DFT results

With ωB97X-D3(BJ), we obtain for the reactant complex of the gas-phase abstraction Al(CH3CH(CH3)O)(CH3)2 + CF3 → Al(CH3CH(CH3)O)(CH2)(CH3) + CHF3 (spin doublet) a length of the C–H bond that is cleaved in the reaction of 1.10 Å, a bond order (Mayer) of the C–H bond broken on going from reactants to products of 0.93, a d(C–H) for the bond formed by the reaction of 3.38 Å and a Mayer bond order of the C–H bond formed in the reaction of 0.00.

With rev-vdW-DF2, we obtain for an ordered monolayer of the phosphonic acid C11H25O4P (R-PO(OH)2 → RPO3H* + H*, R = 11-hydroxyundecyl, H* on a surface anion) on clean (10-10) facet of AlN (3.24 molecules per square nanometre, with 1 in the computational cell) (remark: not checked against measurements; protons moved, so the layer isn't quite the equation's product) an average reaction energy per adsorbate (uncoated surface and gas as reference, negative = favourable) of -7.35 eV and an area-normalized reaction energy with respect to the uncoated substrate and the vapor (negative values favorable) of -23.8 eV/nm².

With PBE0-D4//rev-vdW-DF2, we obtain for gaseous Ag2(thd)2(PEt3)2 in the saturated vapor over solid Ag2(thd)2(PEt3)2 (molecular crystal, space group P-1, 2 formula units per primitive cell) (remark: the same calculation in rev-vdW-DF2 missed its lab check on differences between like compounds; melting and decomposition are ignored; this method overstates metal-organics' vapor pressures, on average over tenfold; a very soft mode may overstate the entropy and pressure) an equilibrium mole fraction at the temperature corresponding to a vapor pressure of 1 mmHg of 0.0022.

With transition-state theory on r2SCAN+rVV10, we obtain for a single Co adatom on two layers of pseudomorphic Ir on Ru(0001) (remark: not checked against measurements; the added element's arrangement is assumed) a jump rate per path along the easiest diffusion direction at 25 °C of 1.4e+09 s⁻¹, a jump rate per path along the easiest diffusion direction at 100 °C of 6.2e+09 s⁻¹, a jump rate per path along the easiest diffusion direction at 250 °C of 3.4e+10 s⁻¹ and a jump rate per path along the easiest diffusion direction at 400 °C of 8.7e+10 s⁻¹.

With DD-r2SCAN, we obtain for a defect pair of carbon on the arsenic site and a gallium vacancy in GaAs (total magnetic moment 1 μB for q = -1 and 2 μB for q = -2, metastable configuration at q = -1) (remark: may be a broken-symmetry spin state; the pair isn't bound at some charges; from an extrapolated curve; such values missed their lab check) a reorganisation energy λ for q = -1, starting at the q = -2 equilibrium geometry of 0.12 eV and an electron–phonon coupling strength (Huang–Rhys factor) in charge state -1, from the geometry of charge state -2 of 12.

Calculations on C on Si's site near the interface of SiO2 on Si0.75Ge0.25(001) strained to Si (3.5 Å into the Si0.75Ge0.25 from interface 1) with HISS (remark: one site in one model; shallow levels aren't counted) yield a stable charge state across the Si0.75Ge0.25 band gap of 0.00 e.

Calculations on the ligand swap between SiH2(CH3)(N(CH3)2) and AlH3 in the gas phase, forming SiH3N(CH3)2 + AlH2(CH3) with ωB97X-D3(BJ) yield an activation entropy at 298 K and 1 bar relative to the separated reactants on the singlet surface of -165.7 J/(mol K) and a ΔZPE‡ (singlet, relative to separated reactants) of 16.4 kJ mol⁻¹.

Calculations on a defect pair of barium on the hafnium site and an oxygen vacancy in monoclinic HfO2 (charge -3, spin 1/2, on the O site with 3 Hf at a mean 2.08 Å, about C1 symmetry, nucleus: Hf with 6 O at 2.02 to 2.32 Å, 3.25 Å from the atom with the most spin) with PBEsol on HSE06 geometries yield a Voronoi spin population of the atom of 0.082 electrons.

With HSE, we obtain for gold on the hafnium site in HfZrO4 in No. 7 (polar orthorhombic phase, Hf and Zr in alternate (001) planes, charge 0, spin 1/2, about C1 symmetry, nucleus: O with 1 Au at 2.04 Å, 2 Zr at 2.20 to 2.31 Å and 1 Hf at 2.29 Å, 2.85 Å from the atom with the most spin) a principal component of A(¹⁷O) with the smallest absolute value of -2.75 MHz, an intermediate-magnitude principal value of the ¹⁷O hyperfine tensor of -2.91 MHz, a largest-magnitude principal value of the ¹⁷O hyperfine tensor of -17.0 MHz and a core-polarization contribution to the ¹⁷O isotropic hyperfine coupling constant of 3.58 MHz.

With rev-vdW-DF2, we obtain for the formation of CHOH* and O* from HCOOH* on the Mo(321) slab with Cp preadsorbed at a surface density of 2.4 nm⁻² (periodic surface cell of 1.67 square nanometres) (remark: this method missed its lab check on clean surfaces' barriers; the layer has a lower arrangement that the search missed) an Ea from the adsorbed reactant of 0.21 eV and a reverse barrier height, Eb,rev, from products at infinite separation on the surface of 1.35 eV.

With ωB97M-V/SMD//B3LYP-D4, we obtain for the transition state in the aqueous oxidation of the Si-Si bond of SiH(OSiH3)2-SiH3 (a cluster model of silicon's native oxide) by H2SO5 (3 further explicit waters, etchant at 1 mol/L, its parts already together, one-step oxidation; at this point: 2 Si-O bonds form, Si-Si breaks, O-O breaks and 2 H transfers) a Wiberg index of the scissile Si–Si bond to the leaving group of 0.91, an IAO charge on the central Si atom of 1.20 e, a net atomic charge of the leaving Si from IAO population analysis of 0.33 e and a Wiberg bond index (WBI) for the incipient Si–O bond of 0.29.

Calculations on the gas-phase oxidative addition Ru(acac)2(CO) + N2H4 → Ru(acac)2(NH2)2(CO) (acac: acetylacetonate) with transition-state theory with Eckart tunneling on r2SCAN-D4//ωB97X-D3(BJ) (remark: the same calculation in ωB97M-V missed its lab check on rates; spin-contaminated; may be far slower at low pressure; the pair may be trapped as a complex) yield a log10 of the high-pressure-limit rate constant (cm³ molecule⁻¹ s⁻¹) at 100 °C of -23.9, a log10 of the high-pressure-limit rate constant (cm³ molecule⁻¹ s⁻¹) at 200 °C of -21.8, a log10 of the high-pressure-limit rate constant (cm³ molecule⁻¹ s⁻¹) at 300 °C of -20.5 and a log10 of the high-pressure-limit rate constant (cm³ molecule⁻¹ s⁻¹) at 400 °C of -19.5.

With rev-vdW-DF2 on r2SCAN+rVV10 geometries, we obtain for one Cl atom on free-standing graphene with a divacancy whose 4 rim atoms are replaced by N and O in turn (remark: r2SCAN+rVV10 missed the one such barrier measured; bonds of the sheet break open; the atom probably desorbs more easily than it passes; partly strain, at r2SCAN+rVV10's lattice constant) an energy barrier for passing through the sheet from the landing site of 2.56 eV.

Calculations on an ordered monolayer of the phosphonic acid C7H9O3P (R-PO(OH)2 → RPO3H* + ½ H2, R = benzyl) on clean aluminum (111) surface (4.84 molecules per square nanometre, with 2 in the computational cell) with BEEF-vdW on rev-vdW-DF2 geometries (remark: not checked against measurements) yield a work function of the bare surface of 4.27 eV.

Calculations on bromine-doped ZnSe (F-43m) with a dopant concentration of 6.9×10²⁰ atoms/cm³ (3.12% of the selenium replaced) (neutral dopants in a periodic supercell, undoped r2SCAN lattice parameters, without SOC) with r²SCAN (remark: not checked against measurements; the sampled k-points may miss some valleys) yield a Fermi level position above the CBM (pristine host, same electron density, compensating jellium) of 1.167 eV.

With transition-state theory on HSE06-D3(BJ)//r2SCAN+rVV10, we obtain for the reaction O-H* + Sn(iPr)(NMe2)3 → O-Sn(iPr)(NMe2)2* + HNMe2 (first ligand exchange) on OH-terminated amorphous InGaZnO4 (6.9 OH nm⁻²) (computational cell spanning 1.16 nm^2) (remark: r2SCAN+rVV10 missed its lab check on barriers; a barrierless path may exist; one patch of a glass that a learned potential made) a base-10 logarithm of the forward reaction rate constant (s⁻¹) from the adsorbed complex at 100 °C of 10.8, a base-10 logarithm of the forward reaction rate constant (s⁻¹) from the adsorbed complex at 200 °C of 11.2, a base-10 logarithm of the forward reaction rate constant (s⁻¹) from the adsorbed complex at 300 °C of 11.5 and a base-10 logarithm of the forward reaction rate constant (s⁻¹) from the adsorbed complex at 400 °C of 11.8.